Simulation summary

hexagonal LaCrGe3 (#194) ([11-20] axis strained by +3%, remaining dimensions unchanged) was studied in PET-OMat-S (machine-learned potential), where its energy relative to the unstrained cell equals 9.364 meV/atom and its uniaxial stress, positive in tension equals 4.786 GPa.
wolframite-type scandium orthotantalate ((001)-plane biaxial strain: -1.5%) was studied in GGA-PBEsol, where its energy relative to the unstrained cell equals 5.184 meV/atom and its mean in-plane stress, positive in tension equals -4.899 GPa.
Within PET-OMAD-S (machine-learned potential), cubic ZnTiIr2 (#225) ((111)-plane biaxial strain: -1.6%) is found to have an energy relative to the unstrained cell of 10.88 meV/atom and a mean in-plane stress, positive in tension of -8.081 GPa.
Within MACE-MPA-0 (machine-learned potential), L12 PdPt3 (+1.2% shear, axes [110] and [001]) is found to have an energy relative to the unstrained cell of 0.557 meV/atom and a shear stress of 0.956 GPa.
monoclinic Bi2Sb4Se2Te7 (#12) ([010] axis strained by +2.4%, remaining dimensions unchanged) was studied in PBE+D3(BJ), where its energy relative to the unstrained cell equals 4.030 meV/atom and its uniaxial stress, positive in tension equals 1.818 GPa.
monoclinic Ta8Nb2C5 (#12) ([100] axis strained by +4.5%, remaining dimensions unchanged) was studied in PET-OMat-S (machine-learned potential), where its energy relative to the unstrained cell equals 33.31 meV/atom and its uniaxial stress, positive in tension equals 16.23 GPa.
wurtzite indium(III) nitride (under uniaxial strain of -1.5% in the [0001] direction) was studied in GFN1-xTB (tight binding), where its energy relative to the unstrained cell equals 1.228 meV/atom and its uniaxial stress, positive in tension equals -1.504 GPa.
Within DFT-LDA, monoclinic CuAlCl2Br2 (#8) (under uniaxial strain of -1% in the [010] direction) is found to have an energy relative to the unstrained cell of 0.582 meV/atom and a uniaxial stress, positive in tension of -0.852 GPa.
ZrGeO4 (I-4m2) (+1.5% biaxial strain in the (110) plane) was studied in rigid-ion Morse (force field) (remark: doubtful: it relaxed to a cell whose proportions differ from the given one's by over 8%), where its energy relative to the unstrained cell equals 4.814 meV/atom and its mean in-plane stress, positive in tension equals 4.143 GPa.
Within r²SCAN, trigonal Ga3AlN4 (#156) ((0001)-plane biaxial strain: +3%) is found to have an energy relative to the unstrained cell of 26.97 meV/atom and a mean in-plane stress, positive in tension of 12.29 GPa.
Within Stillinger-Weber (force field), monoclinic Zn5S3Te2 (#5) ([010] axis strained by +3%, remaining dimensions unchanged) is found to have an energy relative to the unstrained cell of 7.767 meV/atom and a uniaxial stress, positive in tension of 3.491 GPa.
Within SevenNet-l3i5 (machine-learned potential), an isolated sheet of HfZrS4 (under an in-plane biaxial strain of +1.5%) is found to have an energy relative to the unstrained cell of 4.815 meV/atom and a mean in-plane stress, positive in tension of 1.283 N/m.
orthorhombic GeSiO4 (#65) (under uniaxial strain of +3% in the [010] direction) was studied in DFT-LDA (remark: doubtful: it includes the strain energy of another functional's geometry), where its energy relative to the unstrained cell equals 18.85 meV/atom.
PbBaZr2O6 (P4/mmm) (+2% uniaxial strain along [100]) was studied in r²SCAN, where its energy relative to the unstrained cell equals 4.518 meV/atom and its uniaxial stress, positive in tension equals 5.034 GPa.
trigonal CoAgCu (#156) (-4.5% biaxial strain in (0001), no Poisson relaxation) was studied in MACE-MPA-0 (machine-learned potential), where its energy relative to the unstrained cell equals 70.06 meV/atom and its mean in-plane stress, positive in tension equals -20.84 GPa.
Within PBE+D3(BJ), ZrTiSe4 (P2/m) (-1.5% biaxial strain in the (100) plane) is found to have an energy relative to the unstrained cell of 4.388 meV/atom and a mean in-plane stress, positive in tension of -2.008 GPa.
Within GFN1-xTB (tight binding), 4H-Ge (P63/mmc) (+1.12% shear strain between [1-100] and [0001]) is found to have an energy relative to the unstrained cell of 0.259 meV/atom and a shear stress of 0.307 GPa.
monoclinic HfNbSi2O8 (#3) ([100] axis strained by -3.6%, remaining dimensions unchanged) was studied in PET-OMAD-S (machine-learned potential), where its energy relative to the unstrained cell equals 10.25 meV/atom and its uniaxial stress, positive in tension equals -8.660 GPa.
orthorhombic VMo2Si6 (#69) ((100)-plane biaxial strain: +1.5%) was studied in MACE-MPA-0 (machine-learned potential), where its energy relative to the unstrained cell equals 9.846 meV/atom and its mean in-plane stress, positive in tension equals 7.710 GPa.
Within GGA-PBE, hexagonal HfTaFe4 (#186) ((0001)-plane biaxial strain: -0.75%) (remark: doubtful) is found to have an energy relative to the unstrained cell of 1.260 meV/atom.
Within MACE-MPA-0 (machine-learned potential), trigonal magnesium orthogermanate (#164) ((0001)-plane biaxial strain: +1%) is found to have an energy relative to the unstrained cell of 1.448 meV/atom and a mean in-plane stress, positive in tension of 2.002 GPa.
Na3CoO3 (I-43m) (-1.5% uniaxial strain along [001]) was studied in SevenNet-l3i5 (machine-learned potential), where its energy relative to the unstrained cell equals 0.563 meV/atom and its uniaxial stress, positive in tension equals -0.773 GPa.
cubic tin monotelluride (+2% biaxial strain in (001), no Poisson relaxation) was studied in WC, where its energy relative to the unstrained cell equals 10.43 meV/atom and its mean in-plane stress, positive in tension equals 2.485 GPa.
Within PBE+D3(BJ), trigonal MoSeTe (#156) ((0001)-plane biaxial strain: +0.75%) is found to have an energy relative to the unstrained cell of 1.304 meV/atom and a mean in-plane stress, positive in tension of 1.371 GPa.